PBEsol on HSE06 geometries run on beta-Ga2O3, Al–Zn defect pair (Al_Ga–Zn_Ga), charge +1, spin 1, on the Ga site with 4 O at a mean 1.84 Å and the Ga site with 6 O at a mean 2.00 Å, about C1 symmetry, nucleus: Zn with 4 O at 1.85 to 2.02 Å, part of the defect, 2.02 Å from the atom with the most spin (remark: the isotropic part lacks core polarization) finished: isotropic ⁶⁷Zn hyperfine coupling a = -10.1 MHz, axial ⁶⁷Zn hyperfine coupling b (A∥ = a + 2b) = 1.44 MHz
PBEsol on HSE06 geometries run on cassiterite (SnO2), Ta–Zn defect pair (Ta_Sn–Zn_Sn), charge +1, spin 1, about C1 symmetry, nucleus: Zn with 4 O at 1.94 to 2.22 Å, part of the defect, 2.31 Å from the atom with the most spin (remark: not a gapped ground state in this method; the isotropic part lacks core polarization) finished: isotropic ⁶⁷Zn hyperfine coupling a = -8.16 MHz, axial ⁶⁷Zn hyperfine coupling b (A∥ = a + 2b) = 1.04 MHz
HSE06 run on wurtzite ZnO, N–Na defect pair (N_O–Na_Zn), charge -1, spin 1/2, about C3v symmetry, nucleus: Zn with 1 N at 1.93 Å and 3 O at 1.98 to 2.01 Å, 1.93 Å from the atom with the most spin, mean of 3 alike (remark: the isotropic part lacks core polarization) finished: isotropic ⁶⁷Zn hyperfine coupling a = -27.5 MHz, axial ⁶⁷Zn hyperfine coupling b (A∥ = a + 2b) = -2.15 MHz
DD-PBE0 on HSE06 geometries run on bixbyite In2O3 (Ia-3), Ga on In's site next to Zn on In's site, charge 0, spin 1/2, on the In site with 6 O at a mean 2.18 Å and the In site with 6 O at a mean 2.19 Å, about C1 symmetry, nucleus: Zn with 5 O at 2.00 to 2.30 Å, part of the defect, 2.66 Å from the atom with the most spin (remark: a lower, rearranged state exists; the isotropic part lacks core polarization) finished: isotropic ⁶⁷Zn hyperfine coupling a = -16.7 MHz, axial ⁶⁷Zn hyperfine coupling b (A∥ = a + 2b) = 1.18 MHz